DFT results

At the DFT (r2SCAN) level, Mg4HgS5 (space group R3m) shows a high-frequency relative permittivity of 4.47, an ε0 − ε∞ of 3.76, an index of refraction of 2.11, a double refraction of 0.069, a reflectivity below the band gap of 0.128 and an electronic polarizability of 29.9 Å³ per formula unit. At the DFT (r2SCAN) level, CsReO4 (space group No. 62) shows an average Cs vibrational frequency ωav of 57 cm⁻¹, an average Re vibrational frequency ωav of 186 cm⁻¹ and an average O vibrational frequency ωav of 443 cm⁻¹. At the DFT (r2SCAN) level, stillwellite-type PrGeBO5 (space group P31) shows an E_form of -2.7 eV/atom. At the r2SCAN with spin–orbit coupling level, Mg2PdO4 (space group Imma) (remark: The undoped crystal's own electrons and holes change the coefficient by 10 μV/K or more up to 10¹⁹ per cm³ at 900 K, and the second set's often at heavier doping and lower temperature too. Those values hang on the gap, and on giving electrons and holes the same relaxation time. r2SCAN usually makes a gap too narrow. HSE06 gives these bands a gap of 2.47 eV) shows a ni at 600 K of 8.6e+15 cm⁻³ and a ni at 900 K of 5.7e+17 cm⁻³. According to DFT (r2SCAN), AuCrSnSe3 (space group No. 63) (T/K = 300) has a median group velocity of heat-carrying phonons along the direction of highest thermal conductivity of 1.5 km s⁻¹ and a median τph (heat carriers, highest-κ direction) of 20 ps. At the r2SCAN with spin–orbit coupling level, electrons in SmCuP2 (space group I4/mmm) (remark: The undoped crystal's own electrons and holes change the coefficient by 10 μV/K or more up to 10²¹ per cm³ at 300 K, up to 10²¹ at 600 K and up to 10²¹ at 900 K, and the second set's often at heavier doping and lower temperature too. Those values, of which some even have their sign reversed, hang on the overlap, and on giving electrons and holes the same relaxation time. r2SCAN can close a real gap. In the DFT code and without spin-orbit coupling, HSE06 gives these bands no gap) shows a S at carrier concentration 1e+18 cm⁻³ and T = 300 K of -1 μV K⁻¹, a S at carrier concentration 1e+19 cm⁻³ and T = 300 K of -1 μV K⁻¹, a S at carrier concentration 1e+20 cm⁻³ and T = 300 K of 0 μV K⁻¹ and a S at carrier concentration 1e+21 cm⁻³ and T = 300 K of 2 μV K⁻¹. According to r2SCAN with spin–orbit coupling, electron carriers in C6H16O4SSn (space group No. 2) has a highest power factor normalised by the relaxation time at room temperature of 3.8 ×10¹⁰ W/(m K² s), a highest power factor normalised by the relaxation time at 600 K of 9.3 ×10¹⁰ W/(m K² s) and a highest power factor normalised by the relaxation time at 900 K of 13 ×10¹⁰ W/(m K² s). According to DFT (r2SCAN), ordered In1.5Al0.5O3 (space group No. 148) (T/K = 300) has a lattice thermal conductivity along the a axis of 14 W/(m·K), a κL,b of 14 W/(m·K) and a LTC along the c-axis of 11 W/(m·K).